compound, case, theory, remark, result
one N2 molecule on free-standing pristine hexagonal bilayer SiO2, in its physisorption well, r2SCAN+rVV10, -, distance of its centre of mass from the sheet's mid-plane 4.55 Å; acute angle between the molecule's axis and the sheet's normal 14 degrees; Bader charge of the molecule 0.00 e; shortest distance from the molecule's N to the sheet's O 3.21 Å; N-N bond length in the molecule 1.099 Å; largest displacement of an atom of the sheet 0.04 Å
one H2 molecule on a substrate-free single-layer h-BN nanosheet with a triangular N-centered tetravacancy lined by 6 O atoms in place of the original rim atoms, at the transition state for passing through, r2SCAN+rVV10, -, distance of its centre of mass from the sheet's mid-plane 0.01 Å; lateral distance of its centre of mass from the defect's centre 0.05 Å; acute angle between the molecule's axis and the sheet's normal 79 degrees; Bader charge of the molecule 0.00 e; shortest distance from the molecule's H to the sheet's O 2.20 Å; shortest distance from the molecule's H to the sheet's B 2.64 Å
one H2 molecule on free-standing graphene with a divacancy, at the transition state for passing through, r2SCAN+rVV10, the molecule can also react with the sheet, distance of its centre of mass from the sheet's mid-plane 0.00 Å; lateral distance of its centre of mass from the defect's centre 0.00 Å; acute angle between the molecule's axis and the sheet's normal 1 degrees; Bader charge of the molecule -0.03 e; shortest distance from the molecule's H to the sheet's C 1.90 Å; H-H bond length in the molecule 0.713 Å
one H2 molecule on free-standing pristine monolayer 1H-TaS2, dissociated and chemisorbed, rev-vdW-DF2, "one such state, which may not be the lowest", distance of its centre of mass from the sheet's mid-plane 0.00 Å; Bader charge of the molecule's atoms together -0.84 e; shortest distance from the molecule's H to the sheet's Ta 1.89 Å; H-H distance between the molecule's formerly bonded atoms 3.323 Å; largest displacement of an atom of the sheet 0.07 Å; net spin moment 0.00 μB